Computed values

Within HISS, a (11-20)-oriented surface of scandium(II) oxide (ScO) [R-3m, rhombohedral] (film thickness 6.6 Å) (remark: doubtful: it includes the strain energy of another functional's geometry) is found to have a surface energy of 1.1 J m-2.
Within DFT-PBEsol, a neutral Pb vacancy in PbSe3 [Pnma] (32-atom cell, Pb-rich) is found to have a formation enthalpy of 1.7 eV.
Within DSH, a manganese-for-indium substitution (6-fold site) in brownmillerite In$_{2}$Sr$_{2}$O$_{5}$ (1 of 8 replaced) is found to have a computed width of the largest electronic gap close to E$_{F}$ of 4.226 eV, a computed gap between the highest occupied and lowest unoccupied levels of 4.226 eV, a cell spin magnetic moment of 4 Bohr magnetons and a maximum site-projected spin moment of 3.643 Bohr magnetons.
Within DFT-r2SCAN, Fr3OI [P63/mmc] is found to have an atomic volume of 44 Å3/atom.
Within DFT-PBEsol, CuCo$_{3}$Mg$_{2}$O$_{6}$ [Pm, monoclinic] (remark: not the ground state) is found to have a formation energy from the elements of -1.3 eV per atom.
The (010) surface of BaCaHgBi2 [Cmc21] (9.3 Å film) was studied in HISS+SOC, where its ionisation energy equals 2.0 eV.
Within DFT-r2SCAN, a zinc-for-aluminum substitution (2-fold site) in Al$_{5}$Rh [I4/mcm, tetragonal] (1 of 20 replaced) is found to have a density of electronic states g(E) within roughly 0.4 eV on either side of the Fermi level of 0.315 states/eV per atom.
Within DFT (LDA), a (10-10) slab of AlGa$_{2}$Zr$_{6}$ (film thickness ~13 Å, plane indexed on the ordered lattice) is found to have an E$_{vac}$ − E$_{F}$ of 4.0 eV.
tellurium (Te) [Pm-3m, cubic] was studied in DFT-PBEsol, where its density of electronic states g(E) within roughly 0.2 eV on either side of the Fermi level equals 0.574 states/eV per atom and its mean Fermi velocity ⟨v$_{F}$⟩ equals 15.51 10⁵ m/s.
ordered Mg$_{0.6}$Cd$_{0.2}$Hg$_{0.2}$Se$_{0.2}$Te$_{0.8}$ [Cm, monoclinic] was studied in DFT-HSE06, where its computed E$_{gap}$ equals 1.9 eV.
Within DFT-r2SCAN, a tin-for-gallium substitution (10-fold site) in Ga$_{4}$Ir$_{2}$Sc [R-3m, rhombohedral] (1 of 16 replaced) is found to have a substitution energy E$_{sub}$ of 0.7 eV.
Ag$_{5}$MgCa [I-4m2, tetragonal] was studied in DFT-r2SCAN, where its formation energy from the elements equals -0.2 eV per atom.